## Rb2CuBrCl3 (No. 41)
hybrid DFT (HSE06) results
calculated VBM–CBM gap: 2.44 eV

## K3MnH5 (No. 140)
DFT (r2SCAN) results
effective mass of electrons: 4.30 m_0

## RaZn2O3 (I4/mmm)
DFT (r2SCAN) results
VB1–VB2 splitting: 0.00 eV

## Ba2SiPo2S2 (No. 11)
r²SCAN+rVV10 results
d_NN(Si–S): 2.14 angstrom
d_NN(Si–Po): 2.60 angstrom
d_NN(Ba–S): 3.19 angstrom

## LaNiPdSnAs (No. 129)
DFT (r2SCAN) results
R at λ = 450 nm: 46 %
R at λ = 550 nm: 47 %
R at λ = 633 nm: 53 %
R at λ = 650 nm: 54 %

## Hf2Au8Al (No. 71)
DFT (r2SCAN) results
Fermi-level DOS projected onto Hf 5d orbitals (per eV per Hf atom): 0.68
Fermi-level DOS projected onto Au 5d orbitals (per eV per Au atom): 0.068
Fermi-level DOS projected onto Al 3p orbitals (per eV per Al atom): 0.18

## Ag5AuTe3 (No. 15)
DFT (r2SCAN) results
number of electrons in occupied 4d states per Ag atom: 9.9
DOS-weighted average of E − E_F over occupied Ag 4d states: -4.80 eV
number of electrons in occupied 5d states per Au atom: 9.8
DOS-weighted average of E − E_F over occupied Au 5d states: -4.25 eV
number of electrons in occupied 5s states per Te atom: 1.9
DOS-weighted average of E − E_F over occupied Te 5s states: -12.05 eV

## Na2MnTi2Te6 (No. 12)
r²SCAN+rVV10 results
ΔH_f: -0.83 eV per atom

## Cu2BeGeTe4 (No. 82)
r²SCAN+rVV10 results
E above hull: 10 meV atom⁻¹
cohesive energy (E_coh): 3.47 eV per atom
mass per unit volume: 5.92 g/cc
formation energy E_f calculated with spin–orbit coupling (SOC): -0.181 eV per atom

## Mg4HfAu5 (P4/mmm)
DFT (r2SCAN) results
total magnetic moment per atom: 0.05 μB/atom

## Na2Cd3(P2O7)2 (No. 2)
DFT (r2SCAN) results
⟨V_Bader⟩(Na): 8.8 Å^3
⟨V_Bader⟩(Cd): 14.4 Å^3
⟨V_Bader⟩(P): 2.8 Å^3
⟨V_Bader⟩(O): 15.0 Å^3

## Sc3Ni8Ag (R3m)
DFT (r2SCAN) results
volume: 13.2 Å^3/atom

## YAg(CO3)2 (No. 15)
r²SCAN shifted to the HSE06 gap results
long-wavelength index of refraction: 1.74
high-frequency relative permittivity: 3.04
optical constant n at 589 nm: 1.76
long-wavelength birefringence: 0.107
optical anisotropy Δn (589 nm): 0.113
Abbe value: 51

## Li3BaSr2BiSb2 (Amm2)
r²SCAN+rVV10 results
effective mass of electrons: 0.36 m_0

## YScAu2Si2 (P3m1)
DFT (r2SCAN) results
d_NN(Au–Si): 2.51 angstrom
d_NN(Sc–Au): 2.84 angstrom
d_NN(Y–Si): 2.95 angstrom

## CsBiCr2O8 (No. 12)
DFT (r2SCAN) results
d_NN(Cr–O): 1.60 angstrom
d_NN(Bi–O): 2.31 angstrom
d_NN(Cs–O): 3.12 angstrom